Computed values

| compound | case | theory | remark | energy relative to 0.125 rutile TiO2 + 0.875 rutile GeO2 [meV per formula unit] |
|---|---|---|---|---|
| rutile TiO2 with 7 Ge for Ti in 8 formula units | one quasi-random cell, stress-free | LDA | not checked against measurements | 40.3 |